1. Cu2Ni3Pt (space group P-3m1, trigonal): HSEsol near-Fermi-level density of states (DOS, window half-width ≈ 0.4 eV) 0.238 states/eV per atom, degree of spin polarisation around E_F -9.50 %, largest single-site spin moment (m_max) 0.991 μB
2. Fe4PtZr5 (space group P4/mmm, tetragonal), spins ferromagnetic: GGA-PBEsol near-Fermi-level density of states (DOS, window half-width ≈ 0.4 eV) 0.760 states/eV per atom, degree of spin polarisation around E_F 14.21 %, largest single-site spin moment (m_max) 0.905 μB
3. NiNa3O2 (space group P42/mnm, tetragonal), no spin: GGA-PBEsol (remark: doubtful: the average over energy may be far from the value at the Fermi level itself, and can even change the other way) near-Fermi-level density of states (DOS, window half-width ≈ 0.4 eV) 0.933 states/eV per atom
4. CuLa4O7 (space group C2/m, monoclinic), at 10 GPa: GGA-PBEsol near-Fermi-level density of states (DOS, window half-width ≈ 0.4 eV) 0.059 states/eV per atom